gas-phase reaction Mo(NEtMe)4 → Mo(NEtMe)3 + NEtMe by PBE0-D3(BJ) → length of the Mo-N bond to the dissociating ligand before dissociation 1.934 angstrom, total WMBO to the leaving ligand 0.99, relaxed force constant of the cleaved bond, before cleavage 341 N/m, net Bader charge on the leaving group in the reactant -0.47 e, bond snapping energy (electronic, unrelaxed fragments) 376 kJ mol⁻¹
gas-phase reaction MoO2(NEt2)2 → MoO2(NEt2) + NEt2 by PBE0-D3(BJ) → length of the Mo-N bond to the dissociating ligand before dissociation 1.930 angstrom, total WMBO to the leaving ligand 0.93, relaxed force constant of the cleaved bond, before cleavage 375 N/m, net Bader charge on the leaving group in the reactant -0.37 e, bond snapping energy (electronic, unrelaxed fragments) 367 kJ mol⁻¹
gas-phase reaction MoO2Cl2(NMe3) → MoO2Cl2 + NMe3 by PBE0-D3(BJ) → length of the Mo-N bond to the dissociating ligand before dissociation 2.369 angstrom, total WMBO to the leaving ligand 0.31, relaxed force constant of the cleaved bond, before cleavage 80 N/m, net Bader charge on the leaving group in the reactant 0.18 e, bond snapping energy (electronic, unrelaxed fragments) 157 kJ mol⁻¹
the gas-phase reaction MoO2Cl2(NHMe2) → MoO2Cl2 + HNMe2 by PBE0-D3(BJ) → length of the Mo-N bond to the dissociating ligand before dissociation 2.310 angstrom, total WMBO to the leaving ligand 0.34, relaxed force constant of the cleaved bond, before cleavage 98 N/m, net Bader charge on the leaving group in the reactant 0.19 e, bond snapping energy (electronic, unrelaxed fragments) 162 kJ mol⁻¹